[r²SCAN] ScAgSe2 (R3m), neutral Sc vacancy, 28-atom cell: mean outward displacement of first-shell atoms from the defect site = -0.020 angstrom, maximum host-atom displacement Δr_max = 0.289 angstrom
[r²SCAN] Mg3Zn4S7 (#8), neutral zinc monovacancy (V_{Zn}) (site 3 of 4), 42 atoms/cell: mean outward displacement of first-shell atoms from the defect site = 0.046 angstrom, maximum host-atom displacement Δr_max = 0.090 angstrom
[r²SCAN] Ru2CoNi2Al3 (#160), neutral ruthenium on the aluminum site (Ru_{Al}) (site 2 of 3), 32 atoms/cell: mean outward displacement of first-shell atoms from the defect site = 0.050 angstrom, maximum host-atom displacement Δr_max = 0.128 angstrom
[r²SCAN] ordered Zr0.75Ti0.25As (#156), neutral arsenic monovacancy (V_{As}) (site 1 of 4), 32 atoms/cell: mean outward displacement of first-shell atoms from the defect site = 0.117 angstrom, maximum host-atom displacement Δr_max = 0.183 angstrom
[r²SCAN] La12Y3Sc (#123), neutral lanthanum monovacancy (V_{La}) (site 3 of 5), 32 atoms/cell: mean outward displacement of first-shell atoms from the defect site = 0.023 angstrom, maximum host-atom displacement Δr_max = 0.262 angstrom
[r²SCAN] Mg4In3Ga2 (#12), neutral indium on the magnesium site (In_{Mg}) (next to 1 Ga, 7 In and 4 Mg), 36 atoms/cell: mean outward displacement of first-shell atoms from the defect site = 0.034 angstrom, maximum host-atom displacement Δr_max = 0.101 angstrom
[r²SCAN] Si3CGe2 (#8), neutral carbon monovacancy (V_{C}), 36 atoms/cell: mean outward displacement of first-shell atoms from the defect site = -0.154 angstrom, maximum host-atom displacement Δr_max = 0.858 angstrom
[GGA-PBEsol] Zr2Co2Au (#127), neutral zirconium monovacancy (V_{Zr}), 30 atoms/cell: mean outward displacement of first-shell atoms from the defect site = -0.319 angstrom, maximum host-atom displacement Δr_max = 0.382 angstrom